Calculated properties

Sn in contact with Ge(111); r²SCAN with HSE06 band edges; electron barrier: 0.73 eV; hole barrier: -0.07 eV
HfRh3 in contact with 3C-SiC(110); r²SCAN with HSE06 band edges (remark: this method failed its lab check); electron barrier: 0.82 eV; hole barrier: 1.40 eV
CdZnTe2(100) [P-4m2] [zincblende (110)] on HgCdTe2(112) [P-4m2] [zincblende (110)], lattice match 4; r²SCAN+rVV10; work of separation: 0.72 J/m²; shortest distance across: 2.64 Å; interface dipole: 0.15 eV
CoSi(111) [P2_13] on ZrGeTe4(010) [Cmc2_1]; r²SCAN+rVV10 (remark: this method failed a lab check: work of separation); work of separation: 1.20 J/m²
a-SiO2/largely crystalline HfO2 stack with a dipole layer of 50% In/50% Nd oxide; r2SCAN (remark: a learned potential made the glass); threshold shift: -0.443 V; added thickness: 2.541 Å; energy per cation from its crystalline oxide: -0.016 eV
BaSe(100) [Fm-3m]/AgSbF6(100) [Ia-3] heterostructure; r²SCAN+rVV10 with HSE06 band edges; valence offset (film less substrate): 2.58 eV; conduction offset (film less substrate): 1.91 eV
NbNi3 on InP(001); r2SCAN; interface energy: 0.44 J/m²
amorphous ZrO2/crystalline Ru3Ni interface, interfacial oxygen 2 nm⁻²; r²SCAN with HSE06 band edges (remark: a learned potential made the glass; doubtful); hole barrier: 3.101 eV
Ca2N in contact with Ge(001); r2SCAN; interface energy: -0.01 J/m²
W(110) bonded to WSi2(101); r²SCAN+rVV10; work of separation: 4.57 J/m²; work of adhesion (at most twice the metal's surface energy): 4.57 J/m²; contact angle: 80 degrees; spacing: 1.86 Å
amorphous HfSiO4 on SiGe; r2SCAN (remark: a learned potential made the glass; this method failed its lab check); insulator density: 5.170 g/cm³; insulator's optical permittivity: 2.932
I4/mmm Rb2HgO2(001) on P42/nmc HfO2(001); r²SCAN+rVV10 with HSE06 band edges; valence offset (film less substrate): 4.86 eV; conduction offset (film less substrate): 1.95 eV